Calculated properties

According to AM05, Y₂Pd₂Pt₄Si [C2/m, No. 12] (remark: doubtful: it includes the strain energy of another functional's geometry) has a formation energy per atom of -1.02 eV per atom. At the LDA level, BeZn₃Te₂S₂ [Cmm2, No. 35] shows a formation energy per atom of -0.61 eV per atom. At the r2SCAN level, Zr₃Ga₅ [Cmcm, No. 63] shows a formation energy per atom of -0.68 eV per atom. At the rVV10 level, VHf₂SeS₅ [Cm, No. 8] shows a formation energy per atom of -1.34 eV per atom. According to r2SCAN, Ni5Pd3Au6Al2 [C2] has a formation energy per atom of -0.19 eV per atom. According to PBEsol, Sr₂TiPtO₆ [I4/m, No. 87] has a formation energy per atom of -2.44 eV per atom. At the PBEsol level, SrCa₅Zn₄Ga₂ [P3m1, No. 156] shows a formation energy per atom of -0.28 eV per atom. At the r2SCAN level, Ba₃Sr [P6̄m2, No. 187] shows a formation energy per atom of 0.03 eV per atom. According to LDA, Mg₃Cd₄ZnO₈ [Pmm2, No. 25] (remark: doubtful: it includes the strain energy of another functional's geometry) has a formation energy per atom of -1.94 eV per atom. According to r2SCAN, Zr₂Mo₃Ir [P6₃/mmc, No. 194] has a formation energy per atom of -0.38 eV per atom. At the SevenNet-0 (machine-learned potential) level, TaWNi₁₂Ga₂ [I4/mmm, No. 139] shows a formation energy per atom of -0.30 eV per atom. At the rMS-RPBEl level, ZrNb3C3 [R3m] (remark: doubtful: it includes the strain energy of another functional's geometry) shows a formation energy per atom of -0.57 eV per atom.